La2MgGe3Si3 (Amm2) / SevenNet-0 (machine-learned potential) (remark: doubtful: it relaxed to a cell whose proportions differ from the given one's by over 8%; without LO-TO splitting) / highest-frequency Γ mode without LO–TO splitting: 336 cm⁻¹
Co5AgCu2 (Pm) / EAM (force field) (remark: without LO-TO splitting) / highest-frequency Γ mode without LO–TO splitting: 282 cm⁻¹
ZnHgSeTe (R3m) / MACE-MPA-0 (machine-learned potential) (remark: without LO-TO splitting) / highest-frequency Γ mode without LO–TO splitting: 160 cm⁻¹
B2 WMo, -0.75% (001) biaxial strain / GGA-PBE (remark: without LO-TO splitting) / highest-frequency Γ mode without LO–TO splitting: 187 cm⁻¹
Pb2SeTe (P3m1) / LDA (remark: without LO-TO splitting) / highest-frequency Γ mode without LO–TO splitting: 125 cm⁻¹
Ti3W3Al2C4 (P-3m1) / GGA-PBE (remark: without LO-TO splitting) / highest-frequency Γ mode without LO–TO splitting: 707 cm⁻¹
Mg2CdCaS4 (Cm) / GGA-PBEsol (remark: without LO-TO splitting) / highest-frequency Γ mode without LO–TO splitting: 336 cm⁻¹
Al2PSb (R3m) / PET-OMAD-S (machine-learned potential) (remark: without LO-TO splitting) / highest-frequency Γ mode without LO–TO splitting: 410 cm⁻¹